DFT-PBEsol gives monoclinic BaBrClH in No. 6 (external pressure of 2 GPa) a calculated direct band gap of 5.101 eV.

DFT (r2SCAN) predicts that orthorhombic GeSi₂VW₂ in No. 65 has a DOS within ~0.2 eV of E_F of 0.636 states/eV per atom, a ħω_p (directional average) of 6.508 eV and a (ρλ)_avg over directions of 7.621 10⁻¹⁶ Ω m².

DFT (r2SCAN) predicts that trigonal Ba₃O₉PbSnZr in No. 156 (remark: doubtful) has a m_h* (harmonic average over directions) of 1.200 m_0.

DFT (r2SCAN) predicts that monoclinic ordered In₀.₅Al₀.₂₅Ga₀.₂₅S in No. 8 (-0.5% isotropic strain within the (010) plane) has a maximum first-shell bond length around sulfur of 2.308 Å and a lattice strain perpendicular to the (010) planes of 0.195 %.

DFT (r2SCAN) gives ScNiAl2 in Cmcm a resistivity ρ at 300 K of 17.1 micro-ohm cm.

DFT (r2SCAN) gives CsRb2At3 in P-3m1 a lattice constant a of 5.441 Å, a lattice parameter c of 13.37 Å, a ρ_calc of 4.522 g/cc, a nearest-neighbor distance averaged over all atoms of 3.828 Å, a shortest Cs nearest-neighbour distance of 3.951 Å and a maximum first-shell bond length around cesium of 3.951 Å.

DFT (r2SCAN) gives tetragonal palladium nickel aluminum phosphide (PdNi₄AlP) in No. 123 a resistivity ρ at 300 K of 11.9 micro-ohm cm.

DFT-PBEsol predicts that ZrCuSn in P-6m2 has a DOS within ~0.2 eV of E_F of 0.422 states/eV per atom, a shear modulus (VRH average) of 66.96 GPa, a Young's modulus (Voigt–Reuss–Hill average) of 169.6 GPa, a ħω_p (directional average) of 1.741 eV, a Drude ħω_p (ab-plane component) of 1.601 eV and a c-axis Drude plasma frequency of 1.992 eV.

BEEF-vdW gives tetragonal intermetallic CaRhGa₃ in No. 107 a DOS within ~0.2 eV of E_F of 0.532 states/eV per atom.

DFT (r2SCAN) gives tetragonal iron gallium carbide (Fe₆Ga₂C) in No. 123 a magnetic moment per atom of 1.54 Bohr magnetons per atom.

DFT (r2SCAN) gives monoclinic ordered Mg₀.₅Hg₀.₂₅Zn₀.₂₅Te₀.₇₅Se₀.₂₅ in No. 6 an average distance between Te and its 4 nearest neighbours of 2.765 Å and an average distance between Se and its 4 nearest neighbours of 2.609 Å.

HISS+SOC predicts that tetragonal intermetallic LaAgIn₅ in No. 123 has a DOS within ~0.2 eV of E_F of 0.351 states/eV per atom.

hybrid DFT (HSE06) predicts that rhombohedral lanthanum scandium indium nitride (La₂Sc₂InN₅) in No. 160 has a calculated direct band gap of 1.523 eV.

DFT-PBEsol gives tetragonal ordered Ta₂Si₀.₇₅Ge₀.₂₅ in No. 89 a DOS within ~0.4 eV of E_F of 0.596 states/eV per atom, a shear modulus (VRH average) of 111.0 GPa, a Young's modulus (Voigt–Reuss–Hill average) of 285.8 GPa, an elastic constant C11 of 342.7 GPa, an elastic constant C12 of 171.6 GPa and an elastic constant C13 of 166.9 GPa.

r2SCAN+rVV10 predicts that Hf2RhAu3 in P4mm (remark: doubtful: it includes the strain energy of another functional's geometry) has a formation energy per atom of -0.74 eV atom⁻¹.

r2SCAN+SOC gives cubic ordered Ca₃In₀.₅Ga₀.₅O in No. 225 (external pressure of 4 GPa) a DOS within ~0.2 eV of E_F of 0.661 states/eV per atom.